Computed values

When Pb2MgMoO6 (C2/m, No. 12) is calculated with MS-PBEl, the optical transition energy (median) is 4.971 eV.
When TaNb2Mn3 (I4/mmm, No. 139) (I4/mmm site ordering, fraction of unlike pairs = 56%) is calculated with PBEsol, the cell volume per atom is 13.9 Å³ per atom.